Calculated properties

crystal	space group	method	density [g/cm³]	mean distance to the nearest neighbour [Å]	lattice constant a [Å]	lattice constant b [Å]	lattice constant c [Å]	β of the conventional cell [°]
Co6PdPtNi	Cm	DFT-PBEsol	11.47	2.437	10.72	3.575	5.679	108.2